First-principles data

Calculations on Pt on Ti's site in tetragonal SrTiO3 (space group I4/mcm) (charge +1, spin 1/2, about C1 symmetry) with PBEsol on HSE06 geometries (remark: some of the distortion may be the host's own) yield a N↑ − N↓ summed over all O atoms of 0.64 electrons, a N↑ − N↓ summed over all Pt atoms of 0.36 electrons, a N↑ − N↓ summed over all Sr atoms of 0.01 electrons and a N↑ − N↓ summed over all Ti atoms of -0.01 electrons.
With DFT-HSE06, we obtain for Zn-site Pd in wurtzite zinc oxide (q = +2, S = 1, approx. C3v) a N↑ − N↓ summed over all O atoms of 1.03 electrons, a N↑ − N↓ summed over all Pd atoms of 0.93 electrons and a N↑ − N↓ summed over all Zn atoms of 0.04 electrons.